First-principles data

oxygen vacancy, low-density amorphous InGaZnO$_{4}$, 4.75 g/cc, E$_{F}$ at the CBM, referenced to ½O$_{2}$ by DD-PBE0 (remark: a learned potential made the glass; not checked against measurements) -> standard deviation over samples of the formation energy at the most stable site, charge +2 0.14 eV, standard deviation over samples of the formation energy at the most stable site, charge 0 0.11 eV